Relaxed structures from a DFT study of interstitial Pd in Ga3AlAs4 (P-43m)

They can include metastable forms and reference structures, such as a clean host or a free molecule. Learned potentials proposed many of the starting structures, and made any amorphous part.

A periodic cell (Al6As24Ga18Pd, charge +2, atomic moments summing to 1.4 μB), relaxed in r2SCAN with forces of up to 0.12 eV/Å left:
49
Lattice="-5.6712 -5.6712 5.6712 -5.6712 5.6712 5.6712 -5.6712 0 -11.3425" pbc="T T T"
As -7.11 1.405 -7.092
Ga -8.638 -2.773 -5.776
Al -5.686 0 -5.679
Ga -8.554 2.825 -5.712
As -9.952 -4.27 -4.263
As -7.103 -1.448 -4.269
As -9.944 1.406 -4.266
As -4.263 1.403 -4.27
Ga -8.528 -0.01 -2.854
Ga -2.821 0.005 -2.862
Ga -11.358 2.819 -2.852
Ga -11.381 -2.85 -2.845
Ga -5.57 -2.766 -2.756
As -9.902 -1.472 -1.474
As -4.203 -1.36 -1.371
As -12.803 1.405 -1.43
As -7.099 1.409 -1.449
As -9.986 4.2 -1.38
Al -11.287 -0.08 -0.094
Ga -8.519 -2.855 -0.013
Al -5.698 0.009 -0.002
Ga -8.501 2.82 -0.024
As -12.769 -1.424 1.399
As -7.107 -1.427 1.386
Pd -12.75 1.404 1.388
As -9.935 1.403 1.407
As -4.269 1.415 1.404
As -7.103 4.24 1.399
Ga -5.707 -2.856 2.802
Ga -11.32 -2.844 2.839
Ga -8.524 -0.052 2.837
Ga -2.848 -0.001 2.81
Ga -5.697 2.808 2.814
Ga -14.268 -0.099 2.898
As -7.085 -4.261 4.249
As -4.34 -1.364 4.189
As -12.748 1.406 4.239
As -7.125 1.411 4.229
As -4.295 4.227 4.23
As -9.922 -1.444 4.256
Al -5.686 5.632 5.642
Ga -8.513 -2.864 5.662
Al -11.328 -0.043 5.66
Al -5.719 0.012 5.67
Ga -8.502 2.815 5.676
As -7.105 -1.43 7.075
As -9.942 1.413 7.076
As -7.095 4.248 7.089
Ga -8.559 -0.054 8.487

A periodic cell (Al6As24Ga18Pd, charge +4), relaxed in r2SCAN:
49
Lattice="-5.6712 -5.6712 5.6712 -5.6712 5.6712 5.6712 -5.6712 0 -11.3425" pbc="T T T"
As -7.072 -1.408 -9.891
As -7.092 1.416 -7.066
Ga -8.684 -2.751 -5.804
Al -5.657 -0.002 -5.667
Ga -8.56 2.839 -5.724
As -7.081 -1.484 -4.253
As -12.748 -1.417 -4.253
As -9.925 1.418 -4.253
As -9.938 -4.252 -4.25
Ga -11.371 -2.838 -2.819
Ga -8.526 -0.02 -2.844
Ga -2.802 0.019 -2.844
Ga -11.319 2.837 -2.835
Ga -5.492 -2.742 -2.703
As -9.889 -1.46 -1.463
As -7.08 1.417 -1.455
As -12.811 1.44 -1.412
As -9.966 4.208 -1.36
As -4.159 -1.328 -1.337
Al -11.253 -0.071 -0.105
Ga -8.516 -2.841 -0.008
Al -5.677 0.018 0.007
Ga -8.474 2.83 -0.032
As -9.915 -4.258 1.412
As -12.756 -1.369 1.415
As -7.099 -1.411 1.386
Pd -12.737 1.432 1.392
As -9.915 1.428 1.428
As -4.253 1.438 1.417
As -7.099 4.253 1.409
Ga -5.705 -2.838 2.81
Ga -2.838 0.013 2.825
Ga -5.69 2.809 2.816
Ga -11.276 -2.829 2.868
Ga -14.276 -0.097 2.936
Ga -8.502 -0.068 2.865
As -4.35 -1.33 4.18
As -12.707 1.436 4.243
As -7.12 1.435 4.234
As -4.296 4.232 4.231
As -7.059 -4.241 4.266
As -9.89 -1.441 4.28
Al -5.677 5.622 5.642
Ga -8.488 -2.864 5.681
Al -11.29 -0.059 5.682
Al -5.71 0.032 5.677
Ga -8.473 2.832 5.695
As -9.925 1.445 7.092
Ga -8.567 -0.08 8.486

A periodic cell (Al6As24Ga18Pd, charge +4, atomic moments summing to 1.3 μB), relaxed in r2SCAN with forces of up to 0.16 eV/Å left:
49
Lattice="-5.6712 -5.6712 5.6712 -5.6712 5.6712 5.6712 -5.6712 0 -11.3425" pbc="T T T"
As -7.124 1.401 -7.076
Ga -8.542 -2.829 -5.766
Al -5.584 0.053 -5.755
Ga -8.53 2.831 -5.671
As -9.962 -4.292 -4.291
As -7.043 -1.363 -4.287
As -9.948 1.42 -4.267
As -4.259 1.406 -4.228
Ga -11.449 -2.85 -2.853
Ga -8.482 0.089 -2.856
Ga -11.346 2.836 -2.858
Pd -8.517 -2.804 -2.821
Ga -2.814 -0.006 -2.841
Ga -5.663 2.832 -2.821
As -15.586 -1.418 -1.425
As -9.978 -1.371 -1.368
As -4.222 -1.382 -1.396
As -12.761 1.432 -1.446
As -7.066 1.424 -1.394
As -9.922 4.217 -1.42
Al -5.65 0 0.016
Ga -8.479 2.838 0.003
Ga -8.488 -2.842 0.087
Al -11.426 0.093 0.073
As -12.744 -1.448 1.404
As -7.063 -1.397 1.432
As -1.436 -1.419 1.428
As -9.89 1.421 1.408
As -4.251 1.432 1.421
As -7.095 4.252 1.431
Ga -5.664 -2.855 2.83
Ga -14.177 -0.099 2.836
Ga -8.51 -0.004 2.834
Ga -2.844 -0.007 2.822
Ga -5.678 2.805 2.832
Ga -11.236 2.834 2.862
As -7.092 -4.225 4.244
As -9.909 -1.42 4.242
As -4.286 -1.385 4.234
As -7.092 1.419 4.249
As -12.708 1.383 4.292
Al -5.77 5.584 5.58
Ga -8.508 -2.861 5.679
Al -5.692 0.003 5.656
Ga -8.499 2.811 5.653
Al -11.247 -0.09 5.761
As -7.108 -1.394 7.069
As -9.913 1.44 7.09
Ga -8.516 -0.004 8.513

A periodic cell (Al6As24Ga18Pd), relaxed in r2SCAN:
49
Lattice="-5.6712 -5.6712 5.6712 -5.6712 5.6712 5.6712 -5.6712 0 -11.3425" pbc="T T T"
Ga -8.497 -0.014 -8.508
As -7.099 1.414 -7.076
Ga -8.506 -2.849 -5.673
Al -11.33 -0.003 -5.677
Al -5.673 -0.004 -5.671
Ga -8.501 2.853 -5.675
As -7.086 -1.423 -4.258
As -9.909 1.418 -4.27
As -4.226 1.387 -4.261
As -10.002 -4.168 -4.172
Ga -11.281 2.915 -2.921
Ga -5.662 -2.827 -2.839
Ga -8.512 -0.013 -2.845
Ga -2.81 -0.014 -2.831
Ga -5.597 2.738 -2.753
Ga -11.406 -2.749 -2.749
As -12.687 1.494 -1.5
As -7.078 -4.244 -1.426
As -9.928 -1.381 -1.377
As -4.243 -1.419 -1.422
As -7.104 1.38 -1.392
As -9.91 4.277 -1.427
Ga -8.504 -2.837 -0.005
Al -16.958 0.019 -0.017
Pd -14.175 -0.008 0.014
Al -11.391 0.016 0.015
Al -5.668 -0.029 0
Ga -8.525 2.831 -0.013
As -7.095 -1.42 1.419
As -1.406 -1.384 1.373
As -9.94 1.418 1.411
As -4.232 1.385 1.39
As -7.094 4.251 1.387
As -12.672 -1.501 1.503
Ga -5.678 -2.827 2.835
Ga -14.16 0.013 2.817
Ga -8.527 -0.01 2.822
Ga -5.738 2.743 2.754
As -4.327 4.179 4.166
As -7.069 -4.257 4.254
As -9.91 -1.419 4.278
As -4.25 -1.423 4.25
As -7.109 1.386 4.258
Ga -8.482 -2.84 5.678
Al -11.34 0.009 5.668
Ga -8.504 2.835 5.669
As -7.095 -1.392 7.089
As -9.933 1.431 7.089
Ga -8.521 0.015 8.511

A periodic cell (Al6As24Ga18Pd, charge -2), relaxed in r2SCAN with forces of up to 0.16 eV/Å left:
49
Lattice="-5.6712 -5.6712 5.6712 -5.6712 5.6712 5.6712 -5.6712 0 -11.3425" pbc="T T T"
Ga -8.469 -0.012 -8.508
As -7.1 1.443 -7.07
Ga -8.504 -2.844 -5.677
Al -11.335 0.009 -5.662
Al -5.673 0.01 -5.684
Ga -8.498 2.921 -5.678
As -7.09 -1.399 -4.254
As -9.901 1.44 -4.282
As -10.013 -4.103 -4.162
As -12.788 -1.332 -4.214
As -4.192 1.354 -4.245
Ga -11.277 2.961 -2.934
Ga -5.657 -2.822 -2.838
Ga -14.221 0.04 -2.764
Ga -8.537 -0.011 -2.837
Ga -2.769 -0.028 -2.819
Ga -11.411 -2.684 -2.738
Ga -5.566 2.656 -2.714
As -12.676 1.543 -1.51
As -9.901 4.336 -1.468
As -4.231 -1.437 -1.423
As -7.103 1.35 -1.371
As -9.953 -1.349 -1.336
Ga -8.555 2.829 -0.051
Ga -8.518 -2.85 -0.006
Pd -14.176 -0.054 0.022
Al -16.875 0.029 -0.023
Al -11.477 0.014 0.032
Al -5.664 -0.044 -0.005
As -1.382 -1.352 1.341
As -7.099 -1.434 1.411
As -4.233 1.35 1.372
As -9.97 1.421 1.4
As -7.102 4.19 1.37
As -12.625 -1.56 1.552
Ga -14.137 0.034 2.738
Ga -5.759 2.669 2.717
Ga -5.685 -2.823 2.834
Ga -8.563 -0.026 2.808
As -4.374 4.132 4.127
As -4.249 -1.401 4.248
As -12.745 1.428 4.246
As -7.14 1.354 4.239
As -7.044 -4.251 4.271
As -9.904 -1.474 4.294
Ga -8.46 -2.846 5.712
Al -11.343 -0.015 5.669
Ga -8.484 2.826 5.667
As -9.94 1.439 7.085

A periodic cell (Al6As24Ga18Pd, charge -1, atomic moments summing to 0.5 μB), relaxed in r2SCAN:
49
Lattice="-5.6712 -5.6712 5.6712 -5.6712 5.6712 5.6712 -5.6712 0 -11.3425" pbc="T T T"
Ga -8.479 -0.02 -8.508
As -9.92 -1.414 -7.092
As -7.103 1.427 -7.072
Ga -8.506 -2.851 -5.675
Al -11.331 0.001 -5.669
Al -5.675 0.001 -5.677
Ga -8.501 2.889 -5.675
As -7.089 -1.415 -4.258
As -9.904 1.429 -4.276
As -4.207 1.369 -4.257
As -10.01 -4.136 -4.165
Ga -11.277 2.943 -2.929
Ga -5.66 -2.826 -2.838
Ga -14.203 0.026 -2.799
Ga -8.526 -0.017 -2.844
Ga -2.789 -0.019 -2.822
Ga -11.413 -2.712 -2.738
Ga -5.582 2.692 -2.733
As -12.681 1.516 -1.506
As -9.94 -1.363 -1.351
As -4.239 -1.427 -1.423
As -7.109 1.362 -1.382
As -9.903 4.306 -1.442
Ga -8.507 -2.843 -0.005
Al -16.914 0.025 -0.018
Pd -14.178 -0.02 0.025
Al -11.437 0.015 0.021
Al -5.665 -0.032 -0.003
Ga -8.536 2.829 -0.027
As -1.394 -1.368 1.349
As -7.096 -1.424 1.414
As -9.959 1.42 1.402
As -4.226 1.365 1.38
As -7.095 4.224 1.382
As -12.65 -1.528 1.524
Ga -5.744 2.701 2.735
Ga -5.681 -2.825 2.833
Ga -14.151 0.023 2.78
Ga -8.545 -0.012 2.811
As -4.347 4.161 4.148
As -12.749 1.426 4.245
As -7.053 -4.254 4.264
As -9.908 -1.441 4.281
As -7.125 1.369 4.252
Ga -8.474 -2.844 5.687
Al -11.342 0 5.668
Ga -8.499 2.829 5.667
As -7.109 -1.364 7.103
As -9.937 1.433 7.088

A periodic cell (Al6As24Ga18Pd, charge +1, atomic moments summing to 0.8 μB), relaxed in r2SCAN with forces of up to 0.12 eV/Å left:
49
Lattice="-5.6712 -5.6712 5.6712 -5.6712 5.6712 5.6712 -5.6712 0 -11.3425" pbc="T T T"
As -7.126 1.404 -7.093
Ga -8.646 -2.789 -5.712
Al -5.694 0.004 -5.69
Ga -8.554 2.819 -5.69
As -10.029 -4.271 -4.26
As -7.099 -1.421 -4.267
As -4.257 1.404 -4.286
As -9.954 1.408 -4.248
Ga -2.828 0.002 -2.87
Ga -11.416 -2.842 -2.846
Ga -8.519 -0.001 -2.846
Ga -11.361 2.818 -2.818
Ga -5.655 2.819 -2.848
As -9.919 -1.465 -1.48
As -4.21 -1.384 -1.392
As -12.802 1.401 -1.389
As -7.083 1.404 -1.443
As -9.962 4.209 -1.377
Ga -8.517 -2.856 -0.043
Al -11.267 -0.069 -0.045
Al -5.687 0 -0.008
Al -0.059 -0.035 -0.016
Ga -8.466 2.827 -0.014
As -12.769 -1.445 1.395
As -7.09 -1.448 1.377
Pd -12.75 1.397 1.383
As -9.864 1.395 1.392
As -4.271 1.409 1.403
As -7.075 4.262 1.39
Ga -5.701 -2.861 2.808
Ga -14.293 -0.076 2.843
Ga -8.482 -0.039 2.823
Ga -2.853 -0.002 2.814
Ga -5.687 2.82 2.816
Ga -11.232 2.887 2.851
As -7.108 -4.26 4.241
As -9.914 -1.437 4.228
As -4.327 -1.382 4.208
As -12.748 1.405 4.197
As -7.099 1.41 4.239
As -4.303 4.233 4.256
Al -11.322 -0.027 5.629
Ga -8.525 -2.852 5.661
Al -5.71 0.006 5.678
Ga -8.508 2.806 5.673
As -7.128 -1.412 7.083
As -9.943 1.405 7.077
As -7.116 4.223 7.1
Ga -8.565 -0.04 8.517

A periodic cell (Al6As24Ga18Pd, charge +3, atomic moments summing to 0.7 μB), relaxed in r2SCAN with forces of up to 0.12 eV/Å left:
49
Lattice="-5.6712 -5.6712 5.6712 -5.6712 5.6712 5.6712 -5.6712 0 -11.3425" pbc="T T T"
As -7.105 1.405 -7.096
Ga -8.672 -2.737 -5.765
Al -5.682 0.012 -5.68
Ga -8.56 2.806 -5.717
As -9.943 -4.264 -4.262
As -7.1 -1.428 -4.269
As -9.956 1.409 -4.263
As -4.248 1.403 -4.272
As -12.768 4.237 -4.236
Ga -8.532 -0.001 -2.857
Ga -2.809 0.006 -2.856
Ga -11.381 -2.852 -2.845
Ga -5.541 -2.728 -2.765
Ga -11.351 2.813 -2.826
Ga -5.64 2.807 -2.828
As -9.901 -1.465 -1.483
As -4.187 -1.341 -1.356
As -12.833 1.427 -1.38
As -7.104 1.408 -1.449
As -9.986 4.206 -1.37
Al -11.283 -0.108 -0.081
Ga -8.522 -2.863 -0.04
Al -5.701 0.011 -0.003
Ga -8.497 2.821 -0.027
As -12.767 -1.447 1.396
As -7.106 -1.435 1.373
Pd -12.751 1.413 1.383
As -9.943 1.42 1.411
As -4.27 1.414 1.406
As -7.102 4.248 1.391
Ga -5.715 -2.857 2.804
Ga -8.53 -0.076 2.827
Ga -2.845 0 2.814
Ga -5.696 2.802 2.808
Ga -14.27 -0.135 2.882
As -4.359 -1.344 4.179
As -12.722 1.422 4.188
As -7.141 1.415 4.21
As -4.302 4.216 4.238
As -7.071 -4.258 4.267
As -9.917 -1.456 4.252
Al -11.311 -0.056 5.65
Ga -8.515 -2.871 5.668
Al -5.734 0.019 5.665
Ga -8.495 2.814 5.676
Al -5.685 5.613 5.652
As -7.102 -1.424 7.081
As -9.941 1.423 7.079
Ga -8.574 -0.079 8.496

A periodic cell (Al6As24Ga18Pd, charge +3, atomic moments summing to 2 μB), relaxed in r2SCAN with forces of up to 0.10 eV/Å left:
49
Lattice="-5.6712 -5.6712 5.6712 -5.6712 5.6712 5.6712 -5.6712 0 -11.3425" pbc="T T T"
As -7.079 1.387 -7.098
Ga -8.474 -2.782 -5.707
Al -5.664 -0.008 -5.665
Ga -8.502 2.786 -5.68
As -9.901 1.384 -4.271
As -10.001 -4.201 -4.165
As -7.07 -1.428 -4.237
Ga -11.24 2.894 -2.95
Ga -8.48 -0.005 -2.836
Ga -2.829 -0.021 -2.823
Ga -11.446 -2.708 -2.728
Ga -5.567 2.734 -2.745
As -12.7 1.464 -1.48
As -7.057 -4.234 -1.415
As -9.894 -1.399 -1.405
As -4.248 -1.409 -1.414
As -7.091 1.404 -1.405
As -9.924 4.242 -1.412
Ga -8.501 -2.84 0
Al -11.294 0.018 0.023
Al -5.673 -0.021 0.004
Al -0.048 0.002 -0.004
Pd -14.212 0.062 0.041
Ga -8.489 2.829 -0.006
As -9.9 -4.271 1.403
As -7.09 -1.422 1.416
As -1.442 -1.428 1.417
As -9.9 1.442 1.428
As -4.235 1.413 1.411
As -7.099 4.273 1.401
As -12.69 -1.466 1.461
Ga -5.782 2.741 2.738
Ga -5.696 -2.837 2.822
Ga -8.507 -0.025 2.814
Ga -2.853 -0.012 2.837
Ga -11.312 2.837 2.84
Ga -14.151 0.003 2.9
As -7.09 -4.246 4.241
As -4.277 -1.432 4.241
As -4.29 4.202 4.197
As -9.908 -1.408 4.262
As -7.111 1.403 4.261
Ga -8.499 -2.841 5.671
Al -11.337 -0.013 5.664
Al -5.665 0.002 5.651
Ga -8.518 2.83 5.653
As -7.089 -1.396 7.067
As -9.957 1.448 7.07
Ga -8.556 0.01 8.428

A periodic cell (Al6As24Ga18Pd, charge +1, atomic moments summing to 0.6 μB), relaxed in r2SCAN with forces of up to 0.13 eV/Å left:
49
Lattice="-5.6712 -5.6712 5.6712 -5.6712 5.6712 5.6712 -5.6712 0 -11.3425" pbc="T T T"
As -7.082 1.416 -7.088
Ga -8.488 -2.772 -5.692
Al -5.647 0.011 -5.668
Ga -8.572 2.769 -5.726
As -7.061 -1.392 -4.264
As -9.935 -4.118 -4.22
As -9.937 1.411 -4.244
Ga -5.653 -2.816 -2.852
Ga -8.492 -0.004 -2.856
Ga -11.421 -2.755 -2.785
Ga -2.796 -0.005 -2.84
Ga -11.342 2.849 -2.846
Ga -5.58 2.701 -2.747
As -7.06 -4.22 -1.415
As -9.907 -1.4 -1.427
As -4.238 -1.404 -1.442
As -12.768 1.417 -1.422
As -7.098 1.387 -1.394
As -9.927 4.256 -1.418
Ga -8.497 -2.813 -0.004
Al -11.293 0.034 0.001
Al -5.658 -0.022 -0.006
Ga -8.494 2.855 -0.012
Pd -14.46 -0.443 0.38
As -9.872 -4.27 1.402
As -7.082 -1.408 1.415
As -4.225 1.405 1.382
As -9.899 1.453 1.412
As -7.072 4.268 1.391
As -12.545 -1.424 1.526
Ga -5.752 2.717 2.744
Ga -5.667 -2.821 2.824
Ga -8.516 -0.004 2.814
Ga -2.826 0.001 2.814
Ga -14.178 0.028 2.902
As -7.077 -4.227 4.246
As -4.249 -1.391 4.226
As -9.914 -1.413 4.254
As -7.114 1.401 4.255
Al -5.684 -5.668 5.643
Ga -8.503 2.866 5.649
Ga -8.492 -2.821 5.661
Al -11.322 0.012 5.659
Al -5.658 0.007 5.651
As -7.092 -1.386 7.059
As -9.928 1.463 7.053
As -7.078 4.263 7.073
Ga -8.52 0.034 8.438
As -10.009 -1.412 9.755

A periodic cell (Al6As24Ga18Pd, charge +1, atomic moments summing to 0.6 μB), relaxed in r2SCAN with forces of up to 0.11 eV/Å left:
49
Lattice="-5.6712 -5.6712 5.6712 -5.6712 5.6712 5.6712 -5.6712 0 -11.3425" pbc="T T T"
As -7.064 -1.401 -9.885
Ga -8.5 0.003 -8.491
As -7.095 1.43 -7.091
As -9.898 -1.393 -7.045
Ga -8.489 -2.826 -5.666
Al -5.686 0.018 -5.679
Ga -8.522 2.832 -5.682
Al -11.341 0.007 -5.649
As -9.959 -4.215 -4.281
As -7.101 -1.39 -4.255
As -9.932 1.434 -4.245
As -4.292 1.443 -4.238
Ga -5.685 -2.818 -2.889
Ga -2.773 0.066 -2.932
Ga -11.378 -2.82 -2.845
Ga -8.517 0.017 -2.836
Ga -11.343 2.83 -2.812
As -15.601 -1.405 -1.407
As -9.964 -1.391 -1.442
As -4.114 -1.354 -1.425
As -12.772 1.423 -1.414
As -7.103 1.444 -1.429
As -9.937 4.256 -1.394
Pd -6.203 -2.329 -0.383
Ga -8.629 -2.896 -0.091
Al -11.364 0.015 -0.002
Al -0.011 -0.003 0.004
Al -5.621 0.092 -0.046
Ga -8.492 2.856 0
As -12.767 -1.421 1.391
As -9.935 1.442 1.4
As -7.064 4.244 1.415
As -4.25 1.433 1.456
As -7.1 -1.349 1.623
Ga -14.297 -0.066 2.721
Ga -11.37 -2.794 2.85
Ga -5.637 -2.823 2.924
Ga -8.6 0.095 2.918
Ga -5.674 2.845 2.866
As -12.809 1.277 4.185
As -7.101 -4.257 4.272
As -9.935 -1.42 4.279
As -7.082 1.432 4.284
Ga -8.507 -2.833 5.683
Al -11.344 -0.003 5.682
Ga -8.457 2.862 5.718
As -7.107 -1.402 7.086
As -9.94 1.45 7.095
Ga -8.524 0.009 8.509

A periodic cell (Al6As24Ga18Pd), relaxed in r2SCAN with forces of up to 0.14 eV/Å left:
49
Lattice="-5.6712 -5.6712 5.6712 -5.6712 5.6712 5.6712 -5.6712 0 -11.3425" pbc="T T T"
Ga -8.551 0.064 -8.394
As -9.92 -1.447 -7.063
As -7.036 1.424 -7.06
Ga -8.482 -2.874 -5.676
Al -5.629 -0.026 -5.671
Al -11.315 5.595 -5.669
Al -11.28 0.017 -5.647
Ga -8.477 2.825 -5.65
Pd -11.147 2.945 -5.431
As -9.894 -4.303 -4.268
As -7.025 -1.478 -4.272
As -12.696 -1.445 -4.283
As -4.219 1.388 -4.251
As -9.77 1.263 -4.16
Ga -11.296 -2.872 -2.856
Ga -14.056 0.042 -2.91
Ga -2.796 -0.017 -2.841
Ga -11.286 2.828 -2.849
Ga -8.351 -0.126 -2.726
As -9.894 -1.475 -1.396
As -4.223 -1.429 -1.437
As -12.694 1.414 -1.423
As -7.012 1.409 -1.387
As -9.883 4.242 -1.428
Ga -8.463 -2.883 0.006
Al -11.301 -0.023 -0.007
Al -5.612 -0.027 0.015
Ga -8.479 2.817 -0.015
As -7.033 -1.46 1.406
As -12.718 -1.429 1.417
As -9.876 1.384 1.404
As -4.218 1.412 1.417
As -7.067 4.246 1.396
As -1.51 -1.351 1.497
Ga -11.297 -2.853 2.825
Ga -5.629 -2.878 2.836
Ga -8.474 -0.059 2.81
Ga -14.131 -0.015 2.831
Ga -11.285 2.792 2.827
Ga -5.635 2.849 2.809
As -12.708 1.393 4.249
As -7.065 1.394 4.23
As -7.035 -4.3 4.254
As -9.883 -1.451 4.26
Ga -8.45 -2.874 5.658
Al -11.301 -0.026 5.664
Ga -8.481 2.852 5.667
As -9.884 1.402 7.064
As -9.83 -1.368 9.829

A periodic cell (Al6As24Ga18Pd), relaxed in r2SCAN with forces of up to 0.16 eV/Å left:
49
Lattice="-5.6712 -5.6712 5.6712 -5.6712 5.6712 5.6712 -5.6712 0 -11.3425" pbc="T T T"
As -7.067 -1.387 -9.923
Ga -8.494 0.011 -8.497
As -9.921 -1.388 -7.082
As -7.075 1.439 -7.088
Ga -8.5 -2.803 -5.678
Al -11.325 0.042 -5.677
Al -5.663 0.02 -5.678
Ga -8.482 2.864 -5.665
As -9.93 -4.213 -4.279
As -7.077 -1.396 -4.257
As -9.909 1.443 -4.251
As -12.717 -1.368 -4.231
Ga -11.323 -2.815 -2.824
Ga -5.676 -2.8 -2.824
Ga -8.499 0.011 -2.843
Ga -2.828 0.012 -2.843
Ga -11.34 2.845 -2.836
As -15.572 -1.392 -1.416
As -9.94 -1.37 -1.416
As -4.241 -1.394 -1.414
As -12.766 1.445 -1.419
As -7.074 1.424 -1.429
As -9.933 4.292 -1.446
As -7.233 -4.165 -1.335
Ga -8.391 2.975 -0.083
Al -16.995 0.014 -0.008
Al -5.649 0.028 -0.007
Al -11.319 0.072 0.004
Ga -8.573 -2.707 0.1
As -9.815 1.533 1.27
As -9.926 -4.244 1.422
As -12.727 -1.369 1.44
As -7.055 -1.365 1.446
As -4.239 1.426 1.434
As -7.026 4.313 1.422
Ga -5.65 -2.817 2.838
Ga -14.202 0.062 2.835
Ga -8.484 0.053 2.836
Ga -5.647 2.862 2.839
Ga -11.312 -2.83 2.859
Pd -11.053 0.346 3.108
As -7.06 -4.256 4.238
As -9.842 -1.507 4.329
As -7.072 1.459 4.258
Al -11.321 0.056 5.646
Ga -8.49 2.871 5.677
Ga -8.399 -2.875 5.752
As -9.911 1.45 7.077
Ga -8.506 0.035 8.5

A periodic cell (Al6As24Ga18Pd, charge +1, atomic moments summing to 0.6 μB), relaxed in r2SCAN with forces of up to 0.14 eV/Å left:
49
Lattice="-5.6712 -5.6712 5.6712 -5.6712 5.6712 5.6712 -5.6712 0 -11.3425" pbc="T T T"
As -7.082 1.409 -7.124
Ga -8.587 -2.914 -5.819
Al -5.686 -0.016 -5.731
Ga -8.49 2.816 -5.702
Al -11.31 5.639 -5.679
As -9.906 -4.277 -4.263
As -7.141 -1.588 -4.294
As -9.934 1.415 -4.299
Pd -6.095 0.455 -3.314
Ga -11.334 -2.857 -2.878
Ga -8.591 -0.053 -2.909
Ga -11.338 2.828 -2.869
Ga -2.748 -0.012 -2.821
As -12.736 1.39 -1.469
As -15.573 -1.434 -1.438
As -9.947 -1.428 -1.435
As -4.245 -1.422 -1.448
As -9.927 4.257 -1.447
As -7.112 1.458 -1.29
Ga -8.416 -2.785 -0.131
Al -11.348 0.001 -0.011
Al -5.633 -0.006 0.013
Ga -8.579 2.896 0.052
As -9.732 -4.2 1.395
As -12.756 -1.422 1.386
As -7.065 -1.44 1.397
As -9.913 1.379 1.408
As -4.216 1.405 1.407
As -7.053 4.228 1.415
Ga -5.652 -2.866 2.804
Ga -11.279 -2.75 2.794
Ga -14.152 -0.015 2.814
Ga -8.473 -0.02 2.81
Ga -2.804 -0.018 2.797
Ga -11.32 2.772 2.828
Ga -5.636 2.808 2.824
As -4.264 -1.403 4.197
As -12.721 1.366 4.237
As -7.072 1.404 4.221
As -7.032 -4.266 4.261
As -9.878 -1.42 4.264
Al -5.676 -0.012 5.643
Ga -8.494 2.815 5.64
Ga -8.472 -2.869 5.657
Al -11.317 -0.025 5.679
As -7.071 -1.436 7.058
As -9.899 1.399 7.069
As -7.074 4.233 7.058
Ga -8.493 -0.033 8.472

A periodic cell (Al6As24Ga18Pd, charge +1, atomic moments summing to 0.6 μB), relaxed in r2SCAN with forces of up to 0.16 eV/Å left:
49
Lattice="-5.6712 -5.6712 5.6712 -5.6712 5.6712 5.6712 -5.6712 0 -11.3425" pbc="T T T"
Ga -8.517 0.049 -8.487
As -7.103 1.468 -7.08
Al -11.343 -5.622 -5.667
Ga -8.555 -2.779 -5.666
Al -11.34 0.043 -5.665
Ga -8.534 2.86 -5.681
Al -5.707 0.078 -5.637
As -12.727 -1.417 -4.273
As -9.916 1.439 -4.255
As -9.932 -4.218 -4.241
As -7.089 -1.391 -4.248
Ga -11.35 2.901 -2.936
Ga -11.336 -2.813 -2.814
Ga -5.668 -2.775 -2.784
Ga -8.505 0.042 -2.812
Ga -2.833 0.05 -2.814
As -12.881 1.449 -1.454
As -9.946 4.493 -1.508
As -7.07 -4.195 -1.382
As -9.916 -1.393 -1.414
As -4.237 -1.363 -1.397
As -7.053 1.452 -1.412
Pd -10.767 2.389 -0.518
Ga -8.529 -2.817 0.011
Al -11.313 -0.023 0.032
Al -5.648 0.046 0.012
Ga -8.403 2.828 0.068
As -9.926 -4.217 1.444
As -12.758 -1.416 1.401
As -7.048 -1.419 1.386
As -1.457 -1.35 1.397
As -4.255 1.458 1.437
As -7.08 4.322 1.436
As -9.916 1.376 1.592
Ga -11.319 -2.787 2.848
Ga -5.656 -2.809 2.844
Ga -14.054 0.105 2.765
Ga -5.671 2.873 2.843
Ga -8.376 -0.062 2.893
As -7.079 -4.211 4.259
As -9.914 -1.382 4.275
As -4.271 -1.363 4.253
As -7.072 1.472 4.276
Ga -8.508 -2.821 5.677
Al -11.326 0.043 5.673
Ga -8.525 2.859 5.673
As -9.911 1.443 7.102
Ga -8.524 -0.068 8.454
As -9.947 -1.383 9.943

A periodic cell (Al6As24Ga18Pd), relaxed in r2SCAN:
49
Lattice="-5.6712 -5.6712 5.6712 -5.6712 5.6712 5.6712 -5.6712 0 -11.3425" pbc="T T T"
As -7.109 1.416 -7.073
Ga -8.522 -2.827 -5.67
Al -5.669 0.002 -5.677
Ga -8.497 2.862 -5.663
As -7.081 -1.415 -4.263
As -9.917 1.426 -4.269
As -4.216 1.387 -4.268
As -10.011 -4.138 -4.182
Ga -8.511 -0.006 -2.855
Ga -11.311 2.877 -2.885
Ga -5.664 -2.825 -2.842
Ga -2.801 -0.014 -2.84
Ga -11.415 -2.745 -2.736
Ga -5.572 2.713 -2.728
As -12.741 1.455 -1.466
As -7.086 -4.243 -1.437
As -9.925 -1.37 -1.384
As -4.241 -1.413 -1.432
As -7.108 1.376 -1.388
As -9.919 4.274 -1.436
Ga -8.503 -2.83 -0.013
Al -16.952 0.021 -0.015
Al -11.392 0.003 0.03
Al -5.664 -0.029 -0.001
Ga -8.524 2.842 -0.018
Pd -14.222 -0.098 0.156
As -7.092 -1.42 1.414
As -9.94 1.428 1.405
As -4.227 1.393 1.38
As -7.085 4.251 1.382
As -12.627 -1.527 1.522
Ga -5.676 -2.828 2.831
Ga -14.161 0.006 2.809
Ga -8.526 -0.005 2.811
Ga -2.819 -0.008 2.819
Ga -5.729 2.745 2.756
As -4.316 4.198 4.149
As -7.065 -4.259 4.249
As -4.249 -1.408 4.234
As -9.9 -1.413 4.276
As -7.111 1.393 4.25
Ga -8.471 -2.836 5.671
Al -11.343 0.014 5.655
Al -5.654 0.006 5.655
Ga -8.499 2.848 5.659
As -7.064 4.279 7.049
As -7.083 -1.388 7.079
As -9.937 1.444 7.067
Ga -8.533 0.014 8.478
